Computed values

MgPb3SnTe5 in R3m by B3LYP => volume 34.5 Å³ per atom
Ru4W3Ta2 in No. 164 by HSE06 (remark: doubtful: it includes the strain energy of another functional's geometry) => formation energy -0.04 eV per atom
AgHg2GaSe2S2 in Cm by PET-MAD-S 1.6 (machine-learned potential) (remark: without LO-TO splitting) => highest zone-center phonon frequency 332 cm⁻¹
Al2In3NAs4 in No. 44 by rMS-RPBEl => density of states within about 0.2 eV of the Fermi level 0.020 states/eV per atom
AgK4RbSb2 in No. 166 by vdW-DF3-opt1 => calculated band gap 0.88 eV
SrBa2NSb in No. 123 by AM05 => volume 30.9 Å³ per atom
AlIn3PAs3 in No. 160 by PET-OMAD-S (machine-learned potential) => volume 26.1 Å³ per atom
Ag2Rb3KSb2 in No. 6 by r2SCAN+D4 => hole mass (harmonic mean over directions) 2.116 m_e
Ag3Rb2FrAs2 in No. 166, on the lattice of FrRb2Ag3P2 by r2SCAN => calculated smallest direct gap 1.514 eV
IrF3 in R-3c by PET-OMAD-S (machine-learned potential) => shear modulus (Hill average) 27.33 GPa, Young's modulus (Hill average) 71.32 GPa, elastic constant C11 87.96 GPa, elastic constant C12 30.46 GPa, elastic constant C13 56.80 GPa, elastic constant C33 98.66 GPa
InAl3PAs3 in No. 8 by r2SCAN => density 4.974 g/cm³, mean distance to the nearest neighbour 2.596 Å, lattice constant a 12.57 Å, lattice constant b 3.745 Å, lattice constant c 6.504 Å, β of the conventional cell 100.1 °
Be2Si2As3P in C2 by LDA => volume 17.9 Å³ per atom
K2ThI2Br4 in C2/m by PET-OMat-S+D3(BJ) (machine-learned potential) => highest zone-centre vibration of the computed cell 175.6 cm⁻¹
scheelite lutetium niobate in No. 88, +1% biaxial strain in the (001) plane, other dimensions held by HSE12s => calculated band gap 5.58 eV
ScFrS2 in No. 194 by DD-PBE0 => calculated smallest direct gap 3.228 eV
BFCl2 in No. 63, at 6 GPa by HSE06+BSE => binding energy of the lowest direct exciton 2.264 eV, energy of the lowest bright exciton 5.160 eV, refractive index at 589 nm with excitons 1.814